Computed values

At the r2SCAN level, TiP₂S₆ in Fdd2 shows a slope of Eg versus pressure of -63.3 meV/GPa, a calculated dE_g/d ln V of 0.70 eV, a calculated rate of change of the minimum vertical gap with the natural logarithm of volume of 0.73 eV and a hydrostatic bulk modulus of 11.0 GPa. According to r2SCAN, CaNb₂O₁₁P₂ in C2/c has a slope of Eg versus pressure of 46.2 meV/GPa, a calculated dE_g/d ln V of -4.11 eV, a calculated rate of change of the minimum vertical gap with the natural logarithm of volume of -4.05 eV and a hydrostatic bulk modulus of 88.9 GPa.